DFT results

1. [Ta(C<sub>3</sub>H<sub>2</sub>O<sub>4</sub>)(OH)<sub>3</sub>(H<sub>2</sub>O)] (solvent: water), distorted octahedral, singlet, ligand bound by 2 carboxyl O; ligand, in any protonation state: malonate: B3LYP-D4/C-PCM with no outer waters bond distance d(O–H) for the H with the most positive atomic charge 0.972 angstrom, zero-point energy 306.2 kJ/mol, Ta coordination number 6
2. a 5-atom Ta cluster on Cu(100), lowest form found, unreacted with the surface: r2SCAN+rVV10 (remark: this method missed its lab check) −E<sub>form</sub> per atom of the adsorbed cluster, relative to isolated adatoms (positive = stable) 1.89 eV, dissociation energy for loss of one atom as an isolated adatom 2.09 eV, formation energy per metal atom (reference: bulk metal) 1.82 eV, E<sub>bind</sub> per atom, free-atom reference (positive = stable) 6.49 eV, ΔE of fission into supported clusters of size 3 and 2 2.70 eV
3. an isolated pair of neutral Cr and Cu atoms, lowest electronic state found, relative to the separate atoms: scalar-relativistic PBE0 (remark: not checked against measurements) E<sub>int</sub> at R = 0.6 Å 595.4 eV, E<sub>int</sub> at R = 0.7 Å 333.4 eV, E<sub>int</sub> at R = 0.8 Å 198.3 eV, E<sub>int</sub> at R = 0.9 Å 121.6 eV, E<sub>int</sub> at R = 1 Å 75.41 eV, E<sub>int</sub> at R = 1.1 Å 47.28 eV
4. zincite (zinc oxide), (F<sub>O</sub> + Li<sub>Zn</sub>) complex, in its lowest form at each charge: HSE06 (remark: not checked against measurements) hydrostatic strain-induced shift in formation energy for charge state q = 0 at ΔV/V = -1.5% 1 meV, hydrostatic strain-induced shift in formation energy for charge state q = 0 at ΔV/V = +1.5% -10 meV, formation energy at -2% (001) biaxial strain relative to the unstrained crystal, q = 0 4 meV, formation energy at +2% (001) biaxial strain relative to the unstrained crystal, q = 0 -48 meV, strain-induced shift in formation energy for the lowest-energy defect orientation, uniaxial stress along [100], -1% strain, q = 0 -2 meV, strain-induced shift in formation energy for the lowest-energy defect orientation, uniaxial stress along [100], +1% strain, q = 0 -7 meV
5. diamond cubic Si in Fd-3m, S on Si's site next to interstitial Cl, charge 0, spin 1/2, about Cs symmetry, nucleus: Si with 4 Si at 2.34 to 2.36 Å, 3.44 Å from the atom with the most spin, mean of 2 alike: r2SCAN on HSE06 geometries (remark: the isotropic part lacks core polarization) isotropic part of the ²⁹Si hyperfine tensor -23.1 MHz, b(²⁹Si) (A∥ = a + 2b) 1.26 MHz
6. α-quartz silica, Te<sub>O</sub> defect, net spin 2 μB at charge +2 and 1 μB at charge +1, in a metastable form at charge +2: r2SCAN (remark: one vibration describes it poorly; such values missed their lab check) effective mode energy in charge state +2, one-dimensional +2/+1 configuration coordinate 51 meV, Huang–Rhys factor in charge state +1, starting from the geometry of charge state +2 44, effective mode energy in charge state +1, one-dimensional +2/+1 configuration coordinate 32 meV
7. a-InGaZnO<sub>4</sub> (low density, 5.53 g/cc), In atom (bonded to 5 O; 3.38 Å from the defect) at interstitial H (charge -1; as H on metal; nearest metals Zn at 1.6 Å, Zn at 1.7 Å, In at 3.2 Å, In at 3.4 Å and Zn at 3.4 Å): r2SCAN (remark: not checked against measurements; a learned potential made the glass; usually not the lowest form at this charge; without the cell's charged background, about 0.2 eV higher per unit of positive charge; with the core hole its sign may differ) initial-state In 1s core-level shift (CLS) from the mean In binding energy in the defect-free film 0.10 eV, initial-state contribution to the In 1s binding energy shift, referenced to the same atom with no defect present 0.09 eV
8. the reaction RuH(PF3)2* → RuH(PF3)* + PF3* on Al-terminated RuAl(100): harmonic transition-state theory on RPBE//rev-vdW-DF2 (remark: an adsorbate has partly split; only an estimate, as no saddle converged) log10 of the reverse rate coefficient in s⁻¹ per surface site at 300 °C, for unit coverages of the reacting species -2.8
9. pristine a-HfO<sub>2</sub> after substitution of S for 0.8 O/nm², reaction O(surface) + H2S(g) → S(surface) + H2O(g), 1.20 nm² cell: r2SCAN+rVV10 (remark: not checked against measurements; one patch of a glass that a learned potential made) mean reaction energy between zero coverage and this coverage -0.44 eV
10. a-BN (sp²), one H2 molecule, at one cell's bottleneck, in a ring of 7 B and 7 N atoms, centred 2 Å from the nearest atom of the undisturbed glass, closest contact H to N 1.93 Å: r2SCAN on r2SCAN+rVV10 geometries (remark: not checked against measurements; the glass is a bond-switching model; for the intact gas, which may also react with the glass) E<sub>TS</sub> − E<sub>gas</sub> for permeation (TS: highest point of the easiest path through the glass, gas: free-gas reference state) 1.60 eV, diffusion energy barrier ΔE<sub>diff</sub> (top of the easiest pathway through the glass, with the lowest-energy site as zero) 1.69 eV
11. NiAl (nickel monoaluminide) in Pm-3m, disorder due to antisite defects, long-range order parameter 0.00, where 1 is ordered and 0 random: PBEsol (remark: the lattice partly rebuilt itself on relaxing; a cell changed shape, which a film might not allow) smallest nearest-neighbour separation between aluminum atoms 2.43 angstrom, d<sub>min</sub>(Al–Ni) 2.25 angstrom, smallest nearest-neighbour separation between nickel atoms 2.30 angstrom
12. SiO<sub>2</sub> on fully strained Si<sub>0.75</sub>Ge<sub>0.25</sub>(001) (a<sub>∥</sub> = a_Si), Si dangling bond (backed by two Si and one Ge, a centre of the Pb family) near the interface, 0.9 Å into the Si0.75Ge0.25 from interface 1, total charge 0, reaction: Si-Cl + H2O → Si-OH + HCl: r2SCAN + harmonic transition-state theory (remark: one path at one site in one model; only H's modes are counted, with one too many at the saddle; no tunnelling; not checked against measurements) hydrogen/deuterium rate ratio of the forward reaction at 125 °C 1.4, hydrogen/deuterium rate ratio of the forward reaction at 400 °C 1.3, hydrogen/deuterium rate ratio of the back reaction at 125 °C 0.5, hydrogen/deuterium rate ratio of the back reaction at 400 °C 0.7
13. In<sub>2</sub>O<sub>3</sub> with an amorphous structure, hydroxyl's O at interstitial H (charge +1): HSE06 ΔSCF on r2SCAN geometries (remark: a learned potential made the glass; without the cell's charged background, about 0.2 eV higher per unit of positive charge; some sites aren't minima in HSE06; some sites include a lasting rearrangement of the glass) avg. ΔBE(O 1s) (16 sites, vs. mean O BE of the defect-free film) 1.63 eV, O 1s core-level shift (CLS) from the mean O 1s BE of the defect-free film, minimum across 16 sites 0.88 eV, ΔBE(O 1s) relative to the O mean in the defect-free film (max of 16 sites) 2.38 eV, mean O 1s binding energy of the 4 sites bound to 2 In minus that of all O atoms in the defect-free film 1.38 eV, mean O 1s binding energy of the 11 sites bound to 3 In minus that of all O atoms in the defect-free film 1.73 eV
14. wurtzite AlN with 8.33% Zn and 8.33% Hf on the cation sublattice, (0001) film at -1% biaxial strain, one quasi-random Al40Zn4Hf4N48 cell: r2SCAN+rVV10 (remark: not checked against measurements) v<sub>L</sub> along c at constant D 9.22 km/s
15. the gas-phase ion-pair formation e⁻ + Si2H5(NiPr2) → SiH2(NiPr2)⁺ + SiH3⁻ + e⁻, parent molecule: (diisopropylamino)disilane: r2SCAN-D4//ωB97X-D3(BJ) (remark: not checked against measurements) 0 K thermochemical threshold energy 7.72 eV
16. Si dangling bond back-bonded to three O atoms near the interface of SiO<sub>2</sub> on the polar (0001) and (000-1) faces of 4H-SiC, 4.6 Å into the amorphous SiO2 from interface 1, the Si face, (0001), of 4H-SiC against SiO2, total charge 0, reaction: Si-Cl + H2O → Si-OH + HCl: r2SCAN (remark: one path at one site in one model; an end point may not be fully relaxed; a higher saddle may be missing; not checked against measurements) transition state (TS) energy with the non-interacting neutral passivated defect and H<sub>2</sub>O gas molecule as the reference 1.07 eV
17. breakup of the free negative ion MoOFCl⁻ into MoOF⁻ and Cl fragments: ωB97M-V//ωB97X-D3(BJ) (remark: not checked against measurements) dissociation energy at 0 K 4.95 eV
18. CoSi (cobalt monosilicide) in P2<sub>1</sub>3: PBEsol on rescaled r2SCAN geometries (remark: not checked against measurements) bulk ballistic conductance per unit area along [010] at 300 K 0.0757 ×10¹⁵ S/m²
19. Ir(111) slab with a p(2×2) array of O adatoms in threefold fcc positions (¼ monolayer), surface Ir atom (bonded to 9 Ir, and to O of the adsorbate; 1.2 Å below the adsorbate-free surface's top heavy atom; one of 2 alike) beside reacted CF3COOH (split into C2F3O2 (on Ir) and H (on O)), coverage 0.98 per nm²: r2SCAN+rVV10 (remark: other products may be lower) minimum Ir–Ir bond length 2.66 angstrom, largest bonded Ir–Ir distance 2.76 angstrom, d(Ir–O_ads) 2.11 angstrom
20. amorphous In-Ga-Zn-O (In:Ga:Zn = 3:1:2), O atom (neighbours Ga at 1.89 Å (which has 4 O), Ga at 1.90 Å (3 O), Zn at 2.05 Å (4 O), Zn at 2.37 Å (4 O); 2.36 Å from the defect) at an O vacancy (charge 0; the missing O was bonded to 1 In, 1 Ga and 2 Zn; nearest metals Ga at 1.7 Å, In at 1.9 Å, Zn at 2.4 Å, Zn at 2.9 Å and Zn at 2.9 Å): HSE06 on r2SCAN geometries (remark: such values missed their lab check; a learned potential made the glass; includes a lasting rearrangement of the glass) ¹⁷O quadrupolar coupling constant C_Q 3.77 MHz, asymmetry parameter of the nuclear quadrupole interaction 0.41
21. B20-structured CoSi(001) / TiN(111) (Ti-terminated) coincidence interface containing interstitial B, one solute atom per 1.15 nm², matched at 6:15 surface cells, rotated by 0°, TiN strained by 1.5% and -2.4%: r2SCAN (remark: this method missed its lab check; an idealized interface, with no sites tried inside the TiN; the host has moments that may be an artifact; the interface was relaxed in a higher electronic state; the conductor would break within itself first) solute-induced change in the work of separation per solute atom in the Rice-Wang model, solute on the TiN side after fracture (negative = embrittling) 0.64 eV, change in ideal work of separation per unit area on solute segregation, solute remaining on the TiN surface 0.09 J m-2
22. CuAl<sub>2</sub> (copper dialuminide) in I4/mcm, Al–vacancy pair on the Cu sublattice: RPBE (remark: the same calculation in r2SCAN missed its lab check on diffusion in compounds) effective E<sub>f</sub> of the defect in stoichiometric material at 300 °C 1.30 eV
23. gas-phase reaction AlH(CH3)2 → AlH(CH2) + CH4: rev-vdW-DF2//PBE0-D3(BJ) (remark: not checked against measurements) reaction enthalpy at 298 K 242.0 kJ/mol
24. surface dissociation step NHN* + * → N<sub>2</sub>* + H* on N/Ti-terminated TiN(100): optB88-vdW//rev-vdW-DF2 (remark: not checked against measurements) ΔE<sub>rxn</sub> (species adsorbed separately) -0.49 eV
25. CoCp2 adsorbed on bare NiSi(010), in the setting Pnma, whose b is the shortest axis, coverage 0.89 per nm², intact: r2SCAN+rVV10 (remark: partly dissociated, with a bond stretched by over 18%; the thin slab distorts; the surface is metastable, as it has a lower form) length of the shortest adsorbate-to-surface C-Si bond 1.94 angstrom, maximum adsorption-induced Co–C bond length change 0.583 angstrom, maximum change in C–C bond length upon adsorption 0.134 angstrom, maximum adsorption-induced C–H bond length change 0.019 angstrom
26. CH<sub>3</sub>CH<sub>2</sub>CH<sub>2</sub>CH<sub>2</sub>* → CH<sub>3</sub>CH<sub>2</sub>CH<sub>2</sub>CH* + H* on Ru(10-11): RPBE//rev-vdW-DF2 (remark: not checked against measurements) ΔE<sub>rxn</sub> (species adsorbed separately) -0.53 eV
27. a-Si<sub>3</sub>N<sub>4</sub> surface at coverages of 4.3 nm⁻² for NH<sub>2</sub> and 4.3 nm⁻² for NH, etch step (*N)2SiF2 + HCl(g) → (*N)SiClF2 + *NH (HCl breaking the Si-N back bond; once the site has reacted with 1 HF), at the Si that starts bonded to F at 1.59, F at 1.61, N at 1.73 and N at 1.75 Å, whose 1.73 Å bond breaks, 1.16 nm² cell: rev-vdW-DF2//r2SCAN+rVV10 (remark: r2SCAN+rVV10 missed its lab check on barriers; its edge-sharing tetrahedra may be unusually reactive; one patch of a glass that a learned potential made; one site of one small amorphous model; the surface is metastable, as it has a lower form) intrinsic activation barrier (referenced to the adsorbed reactants) 1.18 eV, transition-state energy relative to the separated reactants 0.84 eV, reverse activation energy 0.10 eV, overall activation barrier ΔE‡ (largest uphill difference between any state and a subsequent one) 1.18 eV
28. isolated system of one neutral sulfur atom and one neutral iron atom, lowest electronic state found, relative to the separate atoms: scalar-relativistic MP2 (remark: not checked against measurements; far from CCSD(T), as second order isn't enough) E<sub>int</sub> at R = 1.2 Å 19.31 eV, E<sub>int</sub> at R = 1.3 Å 10.86 eV
29. MoOBr_ads → MoBr_ads + O_ads on silicon-terminated tetragonal MoSi<sub>2</sub>(112): harmonic transition-state theory on rev-vdW-DF2 (remark: this method missed its lab check on barriers) log10 of the forward rate constant in s⁻¹ at 200 °C 2.2, log10 of the forward rate constant in s⁻¹ at 300 °C 4.0, log10 of the forward rate constant in s⁻¹ at 400 °C 5.3, log10 of the reverse rate coefficient in s⁻¹ per surface site at 300 °C, for unit coverages of the reacting species 3.8
30. gaseous MnCp2: ωB97X-D3(BJ) (remark: a ground state's spin is unsure) dipole moment μ 0.06 D
31. clean amorphous Al<sub>2</sub>O<sub>3</sub>, surface Al atom (bonded to 4 O, and to Cl of the adsorbate; 1.0 Å below the adsorbate-free surface's top heavy atom) beside reacted AlMe2Cl (split into C2H6Al (on Al and O) and Cl (on Al)), coverage 0.90 per nm²: r2SCAN on r2SCAN+rVV10 geometries (remark: one small patch, and a learned potential made the glass; other products may be lower) Al Bader charge (ground state) 2.48 e, Bader charge on Al in the core-hole state, including the charge of the hole 2.86 e
32. excess Rh atom in non-crystalline Ir<sub>45</sub>Ta<sub>55</sub>, relaxed from the largest voids, mean over sites: r2SCAN (remark: not checked against measurements; a learned potential made the glass) solution energy with bulk rhodium as the reference state -0.45 eV, E<sub>sol</sub> at the saddle point of the easiest hop, referenced to bulk Rh 1.02 eV